r2SCAN meta-GGA gives a V_O in a stack of (010) m-HfO2 between (001) TiN electrodes (in m-HfO2, 6.5 Å from the outermost atomic plane of the electrode at interface 1, coordinated by 3 Hf, 9.4×10¹³ cm⁻²) (remark: one site in one model; not checked against measurements) a defect formation energy, E_F set by the metal electrode, μ from the total energy of the O2 molecule of 6.58 eV, an energy to scavenge this O into the electrode by exchange with an inner N, which moves towards or into the interface (ΔE < 0 favourable) of 6.67 eV, a ΔE(O at this site + existing V_N in electrode → O on the N site), negative if downhill of 2.01 eV and an energy cost of taking O from this site to the nearer interface (negative = energy gain) of 0.46 eV.